Calculated properties

a free-standing (-111) film of 6 cation layers cut from monoclinic (P21/c) Hf0.5Zr0.5O2, Hf and Zr in alternate planes, bare, doped with 2 Ga for Hf and 1 O vacancy per 44 Å² cell, dopants in the outermost cation layer; r2SCAN+rVV10 (remark: this method missed its lab check); Ga segregation energy relative to the film centre, negative when favourable: -0.831 eV per Ga